{"formula": "zincblende BP", "sg": "F-43m", "case": "Ge-on-B substitution (Ge_B), charge +1, no free-carrier scattering", "xc": "r²SCAN + T-matrix and Boltzmann transport", "remark": "this method missed its lab check on dopants that give free carriers", "n_defect for a 10% reduction in κ_L at 300 K [cm⁻³]": 1.5e+18, "n_defect for a 50% reduction in κ_L at 300 K [cm⁻³]": 3.9e+19}
{"formula": "sapphire (Al2O3)", "case": "Mo-on-Al substitution (Mo_Al), charge +3, no free-carrier scattering, averaged over directions", "xc": "PBEsol (partly with r²SCAN force constants) + T-matrix and Boltzmann transport", "remark": "the same calculation in r2SCAN missed its lab check on dopants that give free carriers; the defect's scattering is probably a little low; may not be converged in the phonon mesh", "n_defect for a 10% reduction in κ_L at 300 K [cm⁻³]": 1.7e+19, "n_defect for a 50% reduction in κ_L at 300 K [cm⁻³]": 2.7e+20}
{"formula": "zincblende GaSb", "sg": "F-43m", "case": "Si-on-Ga substitution (Si_Ga), charge +1, no free-carrier scattering", "xc": "PBEsol (partly with r²SCAN force constants) + T-matrix and Boltzmann transport", "remark": "the same calculation in r2SCAN missed its lab check on dopants that give free carriers; the defect's scattering is probably a little low; the host's gap nearly or wholly closes in this functional", "n_defect for a 10% reduction in κ_L at 300 K [cm⁻³]": 5.5e+19}
{"formula": "C", "sg": "Fd-3m", "case": "H interstitial defect (H_i), charge -1, no free-carrier scattering", "xc": "HSE06 (partly with r²SCAN force constants) + T-matrix and Boltzmann transport", "remark": "the same calculation in r2SCAN missed its lab check on dopants that give free carriers; from a small supercell, whose images affect the defect strongly", "n_defect for a 10% reduction in κ_L at 300 K [cm⁻³]": 4.9e+18, "n_defect for a 50% reduction in κ_L at 300 K [cm⁻³]": 7.7e+19}
{"formula": "3C-SiC", "case": "Pt-on-Si substitution (Pt_Si), charge +2, no free-carrier scattering", "xc": "HSE06 (partly with r²SCAN force constants) + T-matrix and Boltzmann transport", "remark": "the same calculation in r2SCAN missed its lab check on dopants that give free carriers; the defect's scattering is probably a little low; from a small supercell, whose images affect the defect strongly", "n_defect for a 10% reduction in κ_L at 300 K [cm⁻³]": 1.7e+18, "n_defect for a 50% reduction in κ_L at 300 K [cm⁻³]": 3.6e+19}
{"formula": "zincblende GaP", "case": "C-on-Ga substitution (C_Ga), charge +1, no free-carrier scattering", "xc": "r²SCAN + T-matrix and Boltzmann transport", "remark": "this method missed its lab check on dopants that give free carriers; the defect's scattering is probably a little low", "n_defect for a 10% reduction in κ_L at 300 K [cm⁻³]": 1.1e+19, "n_defect for a 50% reduction in κ_L at 300 K [cm⁻³]": 1.4e+20}
{"formula": "wurtzite AlN", "sg": "P63mc", "case": "V on Al's site, charge +2, no free-carrier scattering, averaged over directions", "xc": "r²SCAN + T-matrix and Boltzmann transport", "remark": "this method missed its lab check on dopants that give free carriers; the defect's scattering is probably a little low", "n_defect for a 10% reduction in κ_L at 300 K [cm⁻³]": 1.4e+19, "n_defect for a 50% reduction in κ_L at 300 K [cm⁻³]": 1.9e+20}
{"formula": "zincblende InAs", "case": "C-on-In substitution (C_In), charge +1, no free-carrier scattering", "xc": "r²SCAN + T-matrix and Boltzmann transport", "remark": "this method missed its lab check on dopants that give free carriers; the defect's scattering is probably a little low; the host's gap nearly or wholly closes in this functional", "n_defect for a 10% reduction in κ_L at 300 K [cm⁻³]": 1.1e+19, "n_defect for a 50% reduction in κ_L at 300 K [cm⁻³]": 1.9e+20}